Simulation summary

Within HSE06, Ir$_{5}$Sn$_{7}$ (I4mm) is found to have a DOS within ~0.4 eV of E$_{F}$ of 0.285 states/eV per atom.
WCrB (Pnma) was studied in PBEsol, where its V/N equals 10.6 A^3/atom.
Cd at the Al position (Cd$_{Al}$) in cubic Laves phase LaAl$_{2}$ (1/32 substitution) was studied in HSE06 (remark: doubtful: it includes the strain energy of another functional's geometry), where its substitution energy E$_{sub}$ equals 0.41 eV.
Sb at the As position (Sb$_{As}$) (next to 6 Ti) in TiNbCAs (P$\bar{6}$m2) (1/8 substitution) was studied in r2SCAN, where its unit-cell edge length a equals 3.280 Å, its unit-cell edge length c equals 12.02 Å, its average nearest-neighbor distance at the 6-coordinate dopant site equals 2.717 Å and its change in average atomic volume equals 1.598 %.
A neutral Pd-on-Hf antisite in Hf2Pt9Pd (P4/mmm) (24-atom cell, from the pure elements) was studied in r2SCAN-L (remark: doubtful: it includes the strain energy of another functional's geometry), where its formation energy E$_{f}$ equals 4.16 eV.
SrPtAs (I41md) was studied in PBEsol, where its V/N equals 22.7 A^3/atom.
A (110) film of AuCu2Zn (about 9 Å thick ({101} on the underlying tetragonal axes), with Ag for the outermost Au) was studied in HSEsol, where its calculated electronic band gap equals 0.00 eV.
Lu3Te2SeH3 (R32) was studied in PBEsol, where its v$_{L}$ (polycrystal) equals 4.231 km s⁻¹, its speed of sound (shear waves, polycrystal) equals 2.604 km s⁻¹ and its Debye temperature from elastic wave velocities equals 334.2 K.
A (010) surface slab of Sr$_{2}$Zn$_{3}$O$_{5}$ (~8 Å thick, indexed on the ordered crystal's axes) was studied in HSE06, where its calculated direct gap E$_{g}$,dir equals 3.141 eV.
Au at the Y position (Au$_{Y}$) in YB$_{6}$ (Pm$\bar{3}$m) (1/4 substitution) was studied in PBEsol+SOC, where its DOS within ~0.4 eV of E$_{F}$ equals 0.130 states/eV per atom.
Within BEEF-vdW, the (100) surface of ScNi2Ge2 (I4/mmm) (3.9 Å film) is found to have a DOS within ~0.2 eV of E$_{F}$ of 0.677 states/eV per atom.
Within PBEsol, an Ag$_{8}$In(100) slab (I4/mmm) (film thickness 8.7 Å) is found to have an E$_{vac}$ − E$_{F}$ of 4.38 eV.